First-principles data

r2SCAN meta-GGA predicts that a (101) slab of HfTiWGa4 [I-4m2, No. 119] has a surface energy of 1.6 J/m2. r2SCAN+rVV10 predicts that a (10-10) slab of NiAs-type PtBi has a surface energy of 0.9 J/m2.